DFT results

[DFT-PBEsol] Mg2LaTaO6 (R-3), +3% uniaxial strain along [11-20] (remark: doubtful): mh* (harmonic average over directions) = 2.510 m_0